compound & case & theory & remark & log10 of the net rate per site in s⁻¹ at 150 °C, ignoring competing reactions & log10 of the net rate per site in s⁻¹ at 250 °C, ignoring competing reactions & log10 of the net rate per site in s⁻¹ at 350 °C, ignoring competing reactions \\
\hline
hydroxylated monoclinic HfO2(-111), with 2.3 terminal OH and 2.3 bridging OH per nm² & reaction O-[C3H9Si]* + Hf(NMe2)4 → O-Hf(NMe2)3* + [C3H9Si]NMe2 (Hf(NMe2)4 = tetrakis(dimethylamido)hafnium) at a full inhibitor layer of (dimethylamino)trimethylsilane (bound by SiMe3(NMe2) + H* → SiC3H9* + C2H7N; 3.1 per nm²), 1.31 nm² cell, gas at 10 Pa & transition-state theory on r2SCAN+rVV10 & not checked against measurements; from a constrained structure, not a true saddle; the final products' energy is unknown; with estimated vibrations & -42.5 & -36.1 & -31.7 \\
methylated a-SiO$_2$ representing SiOCH, with surface densities of 2.8 nm⁻² for Si-CH$_3$ and 1.4 nm⁻² for OH & reaction CCTBA → Co2(CO)5(C6H10)* + CO (CCTBA = dicobalt hexacarbonyl tert-butylacetylene) at a full inhibitor layer of (dimethylamino)trimethylsilane (bound by SiMe3(NMe2) + H* → SiC3H9* + C2H7N; 0.7 per nm²), 1.45 nm² surface unit cell, gas-phase pressure of 10 Pa & transition-state theory on HSE06-D3(BJ)//r2SCAN+rVV10 & not checked against measurements; its electronic state is in doubt; one patch of a glass that a learned potential made; the slab may have a lower form; with estimated vibrations & -21.3 & -18.0 & -15.7 \\